| formula | symmetry | case | method | remark | result |
|---|---|---|---|---|---|
| dissociative (e,2e) ionization of gas-phase Mo(C2H4) to C2H4⁺ and neutral Mo | - | - | CCSD(T)//ωB97X-D3(BJ) | not checked against measurements | thermochemical threshold energy at 0 K 11.19 eV |
| substrate-free ZrO2 film with a thickness of 3 cation layers, cut parallel to the (111) plane of the polar Pca21 crystal | - | bulk P along [001], H2O surface density of 4 per 46 Å² on each of the two faces | HSE06 on r2SCAN+rVV10 geometries | the same calculation in r2SCAN+rVV10 missed its lab check; includes the effect of the field from its faces' net charge | energy change from the bare film (per H2O taken up, negative if favorable) -0.973 eV |
| Zn substituting for Al at the Σ3 (112)[1-10] symmetric tilt grain boundary in RuAl with the CsCl structure | - | 1 solute atom per 0.87 nm² | r²SCAN | not checked against measurements; the host has moments that may be an artifact | Rice-Wang change in the work of separation per solute atom (negative if embrittling) (solute at its most stable site on either fracture surface) -0.48 eV; change in the work of separation per area (solute at its most stable site on either fracture surface) -0.09 J/m²; free-surface segregation energy from a substitutional site in bulk RuAl (negative if bound) (solute at its most stable site on either fracture surface) -0.76 eV |
| P solute at the Σ5(310)[001] STGB in fcc Cu | - | 1 solute atom per 0.81 nm² | r²SCAN | only its sign was checked against measurements | Rice-Wang change in the work of separation per solute atom (negative if embrittling) (solute left where the cleavage finds it) -0.59 eV; change in the work of separation per area (solute left where the cleavage finds it) -0.12 J/m² |
| bare monoclinic HfO2(-111) | - | ordered monolayer of the thiol C10H5F17S (R-SH → RS* + H*, R = 1H,1H,2H,2H-perfluorodecyl, H* on a surface anion), 2.29 molecules per nm², 1 per cell | optB88-vdW on rev-vdW-DF2 geometries | not checked against measurements | reaction energy per molecule (from the uncoated surface and the gas, negative if favourable) -2.62 eV |
| ScSi | Cmcm | 0.2 atomic percent excess scandium | r2SCAN + dilute-defect thermodynamics | this method missed its lab check on diffusion in compounds | effective activation energy at 300 °C of diffusion by the Sc vacancy, formation plus migration (along a) 6.03 eV; effective activation energy at 300 °C of diffusion by the Sc antisite-vacancy pair, formation plus migration (along a) 3.31 eV; effective activation energy at 300 °C of diffusion by the Sc interstitial, formation plus migration (along a) 4.91 eV; effective activation energy at 300 °C of diffusion by the Si interstitial, formation plus migration (along a) 6.49 eV |
| insertion reaction WBr5 + SiH2 → W(SiH2Br)Br4 in the gas phase | - | - | r2SCAN-D4//ωB97X-D3(BJ) | the same calculation in ωB97M-V missed its lab check on transition metals' reaction enthalpies; strong spin-orbit coupling is left out; the bond is only partly broken in the product | reaction enthalpy at 298 K -265.1 kJ/mol |
| AlN(10-10) surface with one terminal Al-F bond per top-layer Al and one terminal N-H bond per top-layer N | - | etch step *Al + *NH + HCl(g) + H2O(g) → *Al-Cl + *NH-H + H2O(g) (HCl splitting its H-Cl bond over Al and NH, with H2O as the proton's relay), cell area 0.93 nm² | HSE06-D3(BJ)//r2SCAN+rVV10 | not checked against measurements; other bonds change too | reaction energy (from the separated reactants to the separated products, at the best site found) 1.19 eV |
| gas-phase dissociative ionization e⁻ + Ga(OEt)3 → Ga(OEt)2 + OEt⁺ (rearranged) + 2 e⁻ | - | - | PBE0-D3(BJ)//ωB97X-D3(BJ) | not checked against measurements | thermochemical threshold energy at 0 K 9.90 eV |
| layered hexagonal polymorph of AlN (kept unbuckled) containing 8.33% zinc in its cation sublattice and 8.33% oxygen in its anion sublattice | - | zero external stress, random alloy modelled by one Al44Zn4N44O4 SQS | DFT-LDA | not checked against measurements | lattice constant a 3.282 Å; lattice constant c 4.142 Å |
| additional potassium atom in the amorphous Na2Si2O5 matrix | - | q = +1, ensemble mean over amorphous models, lowest-energy site in each | r²SCAN | a learned potential made the glass | Bader charge of K 0.87 e; net spin moment 0 μB |
| an isolated pair of neutral Be and Ar atoms | - | lowest electronic state found, relative to the separate atoms | scalar-relativistic LDA | not checked against measurements | interaction energy (2.2 Å apart) 0.526 eV; interaction energy (2.4 Å apart) 0.287 eV; interaction energy (2.6 Å apart) 0.135 eV; interaction energy (2.8 Å apart) 0.044 eV; interaction energy (3 Å apart) -0.006 eV; interaction energy (3.25 Å apart) -0.034 eV |
| aqueous cleavage of the Hf-O bond of Hf(OH)3-OTi(OH)3 (a cluster model of doped or mixed HfO2) by H2O2 (keeping its O-O bond) | - | with 3 extra explicit water molecules and 1 M etchant, route where the new group first attaches to the metal | ωB97M-V/C-PCM//B3LYP-D4 | this method missed its lab check; the change with temperature is unreliable; the metal has fewer neighbors than in many solids, so may react far more easily than its film; the metal may hold too few waters; ωB97M-V's barriers on metals are below measured ones; forms with a further bridge, which can be much lower, were left out | log10 of the Eyring rate per bond in s⁻¹ (80 °C, 1 mol/L of etchant) -1.9 |
| Mo | Im-3m | free-standing 1.12 nm thick (110) film, 5 atomic layers thick, top surface covered by an ordered hydrogen overlayer at 7.1 atoms nm⁻² | r²SCAN | - | relaxed interlayer spacing (layers 1 and 2 from the top) 2.159 Å; relaxed interlayer spacing (layers 2 and 3 from the top) 2.241 Å; relaxed interlayer spacing (layers 3 and 4 from the top) 2.246 Å |
| reaction RuCl4* + Si* → RuCl3* + SiCl* on Ru/Si-terminated CsCl-type RuSi(110) | - | - | rev-vdW-DF2 | this method puts whole depositions too far uphill | reaction energy (each species adsorbed separately) -0.69 eV |
| A15 Nb3Al | Pm-3n | - | RPBE//rev-vdW-DF2 | not checked against measurements | harmonic free energy of formation at 200 °C -0.188 eV/atom; harmonic free energy of formation at 300 °C -0.188 eV/atom; harmonic free energy of formation at 400 °C -0.188 eV/atom |
| H_O substitutional defect in the TaC(001)/m-HfO2(001)/TaC(001) heterostructure | - | interface #1, 1.9 Å from the electrode's outermost atomic layer, first shell of 2 Hf and 1 Ta, 7.5×10¹³/cm² | HSE | one site in one model; includes another atom's leaving its site; includes a wider rearrangement of the stack; only its sign was checked against measurements | shift of the electron barrier (positive if the effective work function rises) 0.00 eV |
| substrate-free Hf0.5Zr0.5O2 film with a thickness of 4 cation layers, cut parallel to the (111) plane of the polar Pca21 crystal | - | 4 H2O adsorbed per side and 1 H⁺ moved to the negative side from the positive side for every 45 Å², alternately stacked Hf and Zr planes, polar direction parallel to c | PBEsol on r2SCAN+rVV10 geometries | not checked against measurements | surface energy (mean of both faces, relative to the crystal and free H2O at 0 K) -0.4 J/m²; energy relative to the bulk monoclinic (P21/c) phase and free H2O at 0 K -82.4 meV per cation; energy of the crystal that it was cut from relative to the bulk monoclinic (P21/c) phase 55.2 meV per cation; energy change from the bare film (per cell, taking up H2O, negative if favorable) -9.689 eV |
| polar Pca2₁ ZrO2 with cation-site fractions of 6.25% Gd and 6.25% Ta | - | all stresses relaxed to zero, one SQS model Zr28Gd2Ta2O64, homogeneous (not domain-wall) switching with polar and spacer layers swapped | GGA-PBEsol | the same calculation in r2SCAN+rVV10 missed its lab check; real films switch at far lower fields | intrinsic coercive field from the path's steepest slope (forward) 8.9 MV/cm; intrinsic coercive field from the path's steepest slope (backward) 10.3 MV/cm |
| Si-H scission by F⁻ (aq., Si(SiH3)F2-H cluster for Si) | - | 3 added explicit waters, c(etchant) = 1 mol/L, associative path instead of the lowest path located | PBE0-D3(BJ)/SMD//B3LYP-D4 | this method missed its lab check | Gibbs energy barrier at 25 °C (largest rise from the reactants or any minimum reached first) 95.8 kJ/mol |
| anatase polymorph of TiO2 with 4 Mg and 8 Ta incorporated substitutionally at Ti sites for every 12 formula units | - | most stable of the configurations tested, unstressed P-1 structure | r2SCAN+rVV10 | not checked against measurements | mean bond length of Ta 1.969 Å; effective coordination number of Ta 5.7; mean bond length of Mg 2.063 Å; effective coordination number of Mg 5.8 |
| amorphous Al2O3 with 7.2 OH per nm² | - | reaction C5H10F3OSi* + H* → C5H11F3OSi at a full inhibitor layer of (dimethylamino)dimethyl(3,3,3-trifluoropropyl)silane (bound by SiMe2(C2H4CF3)(NMe2) + H* → SiC5H10F3* + C2H7N; 1.8 per nm²), 1.11 nm² cell | ωB97M-V//r2SCAN+rVV10 | r2SCAN+rVV10 missed its lab check on layers' densities and losses; one patch of a glass that a learned potential made; the slab has a lower form | activation barrier 1.40 eV; reaction energy (to the adsorbed products) 1.27 eV; reaction energy (to the separated products) 2.64 eV; desorption energy of the gaseous product 1.36 eV |
| amorphous ternary oxide containing gallium and zinc in a mole ratio of 5 to 1 | - | Ga atom (bonded to 4 O; to 5 O without the defect; 2.39 Å from the defect) at an O vacancy holding one H (charge +1; as H on metal; the missing O was bonded to 3 Ga; nearest metals Ga at 1.8 Å, Ga at 2.2 Å, Ga at 2.4 Å, Ga at 3.3 Å and Ga at 3.5 Å) | r²SCAN | not checked against measurements; a learned potential made the glass; without the cell's charged background, about 0.2 eV higher per unit of positive charge; with the core hole its sign may differ | initial-state Ga 1s binding-energy shift (relative to its element's mean in the defect-free film) 0.45 eV; initial-state Ga 1s binding-energy shift (relative to the same atom without the defect) 0.60 eV |
| the reaction Ni(CH2CHCH2)Cp(g) + 2 SiH4(g) → NiSi2(s) + 8/5 CpH(g) + 21/5 H2(g) | - | - | ωB97M(2) with measured sublimation enthalpies and rev-vdW-DF2's formation energy of the solid | the same calculation in ωB97M-V missed its lab check | reaction enthalpy at 298 K -0.32 eV |